Calculated properties

SrPb3S4 (Cmmm), P substituting for S (next to 5 Pb and 1 Sr), 1 in 16; MACE-MPA-0 (machine-learned potential); substitution energy: 1.59 eV
Ta2CN (P-3m1), F atom occupying a N lattice site (F_N), 1 in 8; PBEsol; substitution energy: 0.89 eV